Simulation summary

crystal  space group  system  method  surface energy per unit area [J m⁻²]
lead oxide Pb$_2$O$_3$  P2$_1$/c, #14  (20$\bar{1}$)-oriented surface  r²SCAN  0.51
Mn5Ga3  P4/mmm  (112) surface  r²SCAN  1.27
Cr-Ni-Rh compound CrNiRh$_2$  P4/mmm, #123  (111)-oriented surface  r²SCAN  2.11
titanium tantalum ruthenium carbide Ti$_7$Ta$_8$RuC$_{16}$  P$\bar{1}$, #2  (1$\bar{3}$1)-oriented surface  r²SCAN  1.69
(102)-oriented BeZnSi$_2$P$_4$ surface  I$\bar{4}$, #82  -  r²SCAN  1.12
Ba7VO2(O2)7  Cm  (010) surface  r²SCAN  0.51
Th-Al compound ThAl$_3$  P6$_3$/mmc, #194  (0001)-oriented surface  PBEsol  1.37
Sc-Rh-Al compound ScRhAl$_5$  P4/mmm, #123  (100)-oriented surface  r²SCAN  1.64
zirconium niobium carbide ZrNb$_5$C$_5$  C2/m, #12  (010)-oriented surface  r²SCAN  1.77
Mg-Pt compound MgPt$_7$  Fm$\bar{3}$m, #225  (111)-oriented surface  r²SCAN  1.63
niobium phosphide NbP  I4$_1$md, #109  (102)-oriented surface  PBEsol  2.65
Ta-V-W compound TaVW  Imma, #74  (211)-oriented surface  r²SCAN  3.40